Computed values

WMo2Si6 (C222) by rSCAN → enthalpy of formation -0.37 eV per atom